Within DFT-PBEsol, a single Ta atom adsorbed on the Rh(111) surface at a biaxial tensile strain of 1.5% is found to have a nearest-neighbour distance to Rh at the saddle point for the most facile hop of 2.26 angstrom, a height above the topmost atom of the clean surface at the saddle point of the lowest-barrier hop of 1.65 angstrom, a net Bader charge at the saddle point of the lowest-energy hopping path of 1.03 e and an abs(μ_spin) on the adatom (Hirshfeld, easiest-hop saddle) of 0.00 μ_B.
a free-standing (001) film of 6 cation layers cut from polar orthorhombic (Pca21) ZrO2 (polar axis c, 1×2 cell, with 2 × (OH⁻ added on the positive face and H⁺ added on the negative face), doped with 2 In for Zr and 1 O vacancy per 53 Å² cell, dopants in the middle layers) was studied in r2SCAN on r2SCAN+rVV10 geometries (remark: not checked against measurements; includes a rearrangement of a face), where its incorporation energy per In dopant from C-type In2O3, with monoclinic ZrO2 as by-product equals 0.211 eV per In.
Within DFT (r2SCAN), an O atom (of a hydroxyl; neighbours Ga at 1.88 Å (which has 3 O), Ga at 1.96 Å (5 O); H at 0.987 Å; 0.99 Å from the defect) at interstitial H (charge -1; as a hydroxyl; nearest metals Zn at 2.4 Å, Ga at 2.5 Å, Ga at 2.5 Å, Ga at 2.6 Å and Zn at 3.3 Å) in amorphous In-Ga-Zn-O (In:Ga:Zn = 2:1:3) (remark: such values missed their lab check; a learned potential made the glass; metals trap two of the electrons, and in HSE06 such forms are almost never as stable as charge +1; includes a lasting rearrangement of the glass) is found to have a nuclear quadrupole coupling constant C_Q of ¹⁷O of 6.86 MHz and a η (EFG) of 0.49.
The N knock-on in Si2N2O (sinoite structure, axes c < b < a, bonded to 3 Si, 200-atom cell at 0 K, kicked along [-0.36 -1 0.1], 69° from pointing at a bonded neighbour, on a line that passes 0.2 Å from the O atom 4.1 Å ahead, one trajectory after a recoil of 17.2 eV) was studied in r2SCAN molecular dynamics, where its final number of nitrogen vacancies (V_N) equals 1, its final number of oxygen vacancies (V_O) equals 0.00, its final number of silicon vacancies (V_Si) equals 0.00, its residual misplaced atom count (interstitial, shifted or anti-site) equals 2, its like-atom replacement count equals 0.00 and its final displacement of the primary knock-on atom equals 4.0 angstrom.